Simulation summary

[DD-PBE0 on HSE06 geometries] Si, Se_Si–Niᵢ pair, charge +1, spin 1/2, about Cs symmetry, nucleus: Si with 3 Si at 2.33 to 2.35 Å and 1 Se at 2.46 Å, 4.14 Å from the atom with the most spin (remark: probably depends on the cell's size): net spin on the atom (in its Voronoi cell) = 0.093 electrons
[HSE06] cassiterite (SnO₂), Ru_Sn defect, charge +1, spin 3/2, about D2h symmetry, nucleus: Sn with 6 O at 2.06 to 2.13 Å, 3.74 Å from the atom with the most spin, mean of 4 alike: net spin on the atom (in its Voronoi cell) = 0.002 electrons, net s spin on the atom (in its PAW sphere) = 0.001 electrons, net p spin on the atom (in its PAW sphere) = 0.001 electrons, net d spin on the atom (in its PAW sphere) = 0.001 electrons, net f spin on the atom (in its PAW sphere) = 0.001 electrons
[DD-PBE0 on HSE06 geometries] beta-Si3N4 (P63/m), Ag on Si's site, charge +1, spin 2, about Cs symmetry, nucleus: Ag with 4 N at 2.02 to 2.05 Å, part of the defect, 2.03 Å from the atom with the most spin (remark: the ground state is unsure): net spin on the atom (in its Voronoi cell) = 0.624 electrons
[PBEsol on HSE06 geometries] zircon-type HfSiO₄, F_O–Y_Hf pair, charge +1, spin 1/2, about Cs symmetry, nucleus: F with 1 Si at 1.66 Å, 1 Y at 2.30 Å and 1 Hf at 2.51 Å, part of the defect, 4.33 Å from the atom with the most spin: net spin on the atom (in its Voronoi cell) = 0.000 electrons
[DD-PBE0 on HSE06 geometries] zinc-blende GaP (F-43m), vacancy of P next to interstitial H, charge +1, spin 1/2, about Cs symmetry, nucleus: Ga with 3 P at 2.31 to 2.32 Å, 4.03 Å from the atom with the most spin, mean of 2 alike (remark: this charge is never the stable one): net spin on the atom (in its Voronoi cell) = 0.076 electrons
[HSE06] AlN, S_N–Si_Al pair, charge +1, spin 1/2, about Cs symmetry, nucleus: Al with 4 N at 1.89 to 1.93 Å, 3.28 Å from the atom with the most spin: net spin on the atom (in its Voronoi cell) = 0.017 electrons, net s spin on the atom (in its PAW sphere) = 0.006 electrons, net p spin on the atom (in its PAW sphere) = 0.006 electrons, net d spin on the atom (in its PAW sphere) = 0.001 electrons
[r2SCAN on HSE06 geometries] sapphire (Al₂O₃), Ga_Al–V_O pair, charge -1, spin 1/2, about C1 symmetry, nucleus: Al with 5 O at 1.79 to 2.09 Å, 2.51 Å from the atom with the most spin: net spin on the atom (in its Voronoi cell) = 0.134 electrons
[HSE06] monoclinic ZrO₂ (No. 14), F_O–N_O pair, charge +1, spin 1/2, on the O site with 3 Zr at a mean 2.09 Å and the O site with 3 Zr at a mean 2.09 Å, about C1 symmetry, nucleus: F with 3 Zr at 2.17 to 2.35 Å, part of the defect, 2.6 Å from the atom with the most spin (remark: this charge is never the stable one): net spin on the atom (in its Voronoi cell) = 0.000 electrons
[r2SCAN on HSE06 geometries] monoclinic HfO₂, C_O–Nb_Hf pair, charge +2, spin 1/2, on the O site with 3 Hf at a mean 2.08 Å, about C1 symmetry, nucleus: Nb with 6 O at 1.99 to 2.19 Å and 1 C at 2.02 Å, part of the defect, 2.02 Å from the atom with the most spin: net spin on the atom (in its Voronoi cell) = 0.078 electrons
[HSE06] GaN, Ca_Ga–Fe_Ga pair, charge -1, spin 5/2, about Cs symmetry, nucleus: Fe with 4 N at 1.89 to 2.00 Å, part of the defect and with the most spin: net spin on the atom (in its Voronoi cell) = 4.095 electrons, net s spin on the atom (in its PAW sphere) = 0.017 electrons, net p spin on the atom (in its PAW sphere) = 0.089 electrons, net d spin on the atom (in its PAW sphere) = 3.900 electrons
[PBEsol on HSE06 geometries] Si₂N₂O (No. 36), Mn_Si defect, charge +1, spin 1, about C1 symmetry, nucleus: Mn with 1 O at 1.68 Å and 3 N at 1.75 to 1.76 Å, part of the defect and with the most spin: net spin on the atom (in its Voronoi cell) = 1.635 electrons
[HSE06] rutile (TiO₂), Pd_Ti defect, charge -2, spin 1, about D2h symmetry, nucleus: Ti with 6 O at 1.86 to 2.03 Å, 3.53 Å from the atom with the most spin, mean of 4 alike: net spin on the atom (in its Voronoi cell) = 0.021 electrons, net d spin on the atom (in its PAW sphere) = 0.021 electrons
[PBEsol on HSE06 geometries] 4H-SiC, B_Si–C_Si pair, 4H polytype, charge 0, spin 1/2, on the quasi-cubic site of Si and the quasi-cubic site of Si, about C1 symmetry, nucleus: Si with 4 C at 1.87 to 1.90 Å, 1.9 Å from the atom with the most spin: net spin on the atom (in its Voronoi cell) = 0.010 electrons
[HSE06] hexagonal La₂O₃, Hf_La–Hf_La pair, charge +1, spin 1/2, about C1 symmetry, nucleus: Hf with 6 O at 2.10 to 2.15 Å, part of the defect, 3.96 Å from the atom with the most spin (remark: this charge is never the stable one): net spin on the atom (in its Voronoi cell) = 0.005 electrons, net d spin on the atom (in its PAW sphere) = 0.003 electrons
[HSE06] HfZrO₄ (No. 7), Cr_Hf defect, polar orthorhombic phase, Hf and Zr in alternate (001) planes, charge -1, spin 3/2, about C1 symmetry, nucleus: Hf with 7 O at 2.04 to 2.26 Å, 3.43 Å from the atom with the most spin: net spin on the atom (in its Voronoi cell) = 0.001 electrons, net d spin on the atom (in its PAW sphere) = 0.001 electrons
[PBEsol on HSE06 geometries] cubic Y₂O₃, Al_Y–Al_Y pair, charge +1, spin 1/2, on the Y site with 6 O at a mean 2.28 Å and the Y site with 6 O at a mean 2.28 Å, about C1 symmetry, nucleus: Y with 6 O at 2.24 to 2.34 Å, 3.83 Å from the atom with the most spin (remark: a lower, rearranged state exists): net spin on the atom (in its Voronoi cell) = -0.001 electrons